Simulation summary

| crystal | symmetry | functional | remark | result |
|---|---|---|---|---|
| C3H9ClN4O7 | P-1 | HSE | - | calculated E_g^dir 3.89 eV; calculated band-gap energy (incl. SOC) 3.85 eV |
| Na4LiVI8 | Cmmm | r²SCAN+U+rVV10 | - | calculated E_g^dir 1.20 eV; calculated band-gap energy (incl. SOC) 0.91 eV |
| C5H8N6OS2 | P-1 | HSE | - | calculated E_g^dir 3.11 eV; calculated band-gap energy (incl. SOC) 3.07 eV |
| Ba2 Pa1 Pr1 S6 | P21/c | HSE | 4f levels left out | calculated E_g^dir 3.16 eV; calculated band-gap energy (incl. SOC) 2.91 eV; calculated minimum direct band gap with spin-orbit coupling 2.91 eV |
| thulium oxyiodide | P4/nmm | r²SCAN+rVV10 | 4f levels left out | calculated E_g^dir 4.08 eV; calculated band-gap energy (incl. SOC) 3.50 eV; calculated minimum direct band gap with spin-orbit coupling 3.72 eV |
| Ba3 N9 U4 | R-3m | HSE | - | calculated E_g^dir 0.99 eV |
| BaCuO2Br | Cmcm | r²SCAN | - | calculated E_g^dir 1.59 eV |
| CsCaRhF6 | Imma | HSE | - | calculated E_g^dir 3.41 eV; calculated band-gap energy (incl. SOC) 3.32 eV |
| Fe-langasite Sr3Fe3SbSi2O14 | - | HSE | - | calculated E_g^dir 4.33 eV; calculated band-gap energy (incl. SOC) 4.04 eV |
| F5 Ge1 H1 | Cc | HSE | - | calculated E_g^dir 7.94 eV; calculated band-gap energy (incl. SOC) 7.94 eV |
| Na1 O6 P2 Tl1 | C2/c | HSE | - | calculated E_g^dir 5.76 eV; calculated band-gap energy (incl. SOC) 5.19 eV; calculated minimum direct band gap with spin-orbit coupling 5.47 eV |
| paraelectric potassium selenate | - | r²SCAN | - | calculated E_g^dir 4.76 eV |
| F4 Hg1 Pb1 | I4/mcm | HSE | - | calculated E_g^dir 3.39 eV; calculated band-gap energy (incl. SOC) 3.31 eV; calculated minimum direct band gap with spin-orbit coupling 3.31 eV |
| Bi1 F8 Ta1 | P21/m | HSE | - | calculated E_g^dir 6.29 eV; calculated band-gap energy (incl. SOC) 5.73 eV; calculated minimum direct band gap with spin-orbit coupling 5.79 eV |
| Ag1 S2 Se1 Sr1 Y1 | Cmcm | HSE | - | calculated E_g^dir 2.57 eV; calculated band-gap energy (incl. SOC) 2.40 eV |
| Cs4HfSe4 | I-42m | HSE | - | calculated E_g^dir 3.69 eV; calculated band-gap energy (incl. SOC) 3.62 eV; calculated minimum direct band gap with spin-orbit coupling 3.62 eV |